formula & symmetry & case & functional & result \\
\hline
monoclinic Fe$_{2}$NiO$_{8}$Si$_{2}$ & No. 14 & element: Li & r2SCAN+U & average binding energy E$_{b}$ of Li inserted into the lattice voids 3.12 eV; average Li intercalation voltage 3.12 V; volume expansion upon Li insertion 2.6 %; number of Li atoms inserted per formula unit 1; E$_{hull}$ of the Li-filled phase (that phase excluded from the hull) 11 meV/atom \\
monoclinic AsFeO$_{3}$ & No. 12 & element: Li & r2SCAN+U & average binding energy E$_{b}$ of Li inserted into the lattice voids 2.84 eV; average Li intercalation voltage 2.84 V; volume expansion upon Li insertion -14.7 %; number of Li atoms inserted per formula unit 1; E$_{hull}$ of the Li-filled phase (that phase excluded from the hull) 45 meV/atom \\
monoclinic Na$_{2}$O$_{7}$Si$_{2}$V & No. 15 & element: Li & r2SCAN+U & average binding energy E$_{b}$ of Li inserted into the lattice voids 2.13 eV; average Li intercalation voltage 2.13 V; volume expansion upon Li insertion 4.7 %; number of Li atoms inserted per formula unit 1; E$_{hull}$ of the Li-filled phase (that phase excluded from the hull) 58 meV/atom \\
orthorhombic ferric molybdate & - & element: Li & r2SCAN+U & average binding energy E$_{b}$ of Li inserted into the lattice voids 3.05 eV; average Li intercalation voltage 3.05 V; volume expansion upon Li insertion 2.0 %; number of Li atoms inserted per formula unit 2; E$_{hull}$ of the Li-filled phase (that phase excluded from the hull) 25 meV/atom \\
trigonal CsGe$_{3}$Ni$_{3}$ & No. 164 & element: Li & r2SCAN+rVV10 & average binding energy E$_{b}$ of Li inserted into the lattice voids 0.38 eV; average Li intercalation voltage 0.38 V; volume expansion upon Li insertion 5.6 %; number of Li atoms inserted per formula unit 1 \\